{"compound": "TeSe3O", "space_group": "P1, No. 1", "method": "GGA-PBEsol", "distance from oxygen to the furthest atom in its first coordination sphere [Å]": 2.160}
{"compound": "Hg2SnSiP4", "space_group": "Aem2, No. 39", "method": "PET-MAD-S 1.6+D3(BJ) (machine-learned potential)", "aggregate shear-wave velocity VS [km/s]": 2.330, "Debye temperature ΘD from the average sound velocity [K]": 272.8}
{"compound": "Nb3NiO8", "space_group": "Cm", "method": "GGA-PBEsol", "magnetic moment [μB/atom]": 0.16}
{"compound": "stannite-type CuMn2InSe4", "space_group": "I-42m", "system": "+1% uniaxial strain along [110]", "method": "GGA-PBEsol", "volume [Å³/atom]": 23.5}
{"compound": "Ru6Cd5P", "space_group": "Immm", "system": "at 5 GPa", "method": "HSE", "volume [Å³/atom]": 15.5}
{"compound": "C3H3N7S3", "space_group": "P-1", "system": "at 4.5 GPa", "method": "HSE06+D3", "unit-cell parameter a [Å]": 4.972, "b-axis length [Å]": 8.592, "lattice constant c [Å]": 9.435, "ρ [g/cm³]": 2.127, "avg. NN distance rNN [Å]": 1.289, "shortest center-to-vertex distance in the H coordination polyhedron [Å]": 1.032}
{"compound": "Ga6NP4As", "space_group": "P3m1, No. 156", "method": "GGA-PBEsol", "formation energy from the elements [eV per atom]": -0.28}
{"compound": "Hg3ZnSTeSe2", "space_group": "Amm2, No. 38", "method": "GGA-PBEsol", "calculated band gap Eg [eV]": 0.00}
{"compound": "carbon bisulfide (CS2)", "space_group": "Pbcn, No. 60", "system": "external pressure of 6 GPa", "method": "r²SCAN+D3(BJ)", "volume [Å³/atom]": 18.9}
{"compound": "VFe3PtNi", "space_group": "Pmm2", "system": "at 2.5 GPa", "method": "MACE-MPA-0 (machine-learned potential)", "volume [Å³/atom]": 12.4}
{"compound": "Ba2Pd2Ag", "space_group": "C2/c", "system": "on the lattice of Sr2Pd2Ag", "method": "MACE-MPA-0 (machine-learned potential)", "bulk modulus K [GPa]": 60}
{"compound": "Mg2TlSbN4", "space_group": "Pmn2_1, No. 31", "method": "evGW@r²SCAN", "calculated lowest direct band-gap energy E_dir [eV]": 1.680}
{"compound": "Hf2InP", "space_group": "P6_3/mmc, No. 194", "system": "(0001)-plane biaxial strain: -0.75%", "method": "r²SCAN", "(0001) out-of-plane strain [%]": 0.737}
{"compound": "C14H12O8S4", "space_group": "P-1, No. 2", "system": "external pressure of 4.5 GPa", "method": "rVV10", "calculated band gap Eg [eV]": 0.66}
{"compound": "CH7P7O4", "space_group": "Pc, No. 7", "method": "HSE06+D3(BJ)", "remark": "doubtful: it includes the strain energy of another functional's geometry", "formation energy from the elements [eV per atom]": -0.36}
{"compound": "BaSrYNbO6", "space_group": "I-4, No. 82", "method": "r²SCAN", "remark": "doubtful", "electron effective mass [mₑ]": 0.91}